Calculated properties

Formula & Space group & System & Functional & Calculated minimum vertical band gap [eV] & experiment \\
\hline
Hf3S2Se2Te2 & C2 & - & HSE12s & 1.495 & - \\
calcium chloride (CaCl2) & - & (101) thin film, about 14 Å thick, with Br for the outermost Cl & DFT-r2SCAN & 5.092 & - \\
SrCa2N2 & P-3m1 & (11-20) surface, 11.8 Å film & mBEEF & 0.906 & - \\
CdSbO2Cl & P2_1/m & - & DFT-HSE06 & 3.537 & - \\
(11-20)-oriented AgNa4I5 surface & R-3m & 8.9 Å film & r2SCAN-L & 3.097 & - \\
(10-10)-oriented wurtzite lithium bromide surface & - & 7.2 Å film & r2SCAN+rVV10 & 5.779 & bulk LiBr (rock salt, Fm-3m): band gap 7.6 eV (mostly low-temperature values) \\
Cd4ZnTe5 & I-4 & (100) surface, 5.1 Å film & N12-SX & 2.503 & Cd0.8Zn0.2Te (alloy, F-43m): optical gap 1.57 eV (300 K, transmission cut-on energy, optical transmission) \\
(010)-oriented ZnCdMg2O4 surface & Cm & 5.0 Å film & r2SCAN+rVV10 & 2.188 & - \\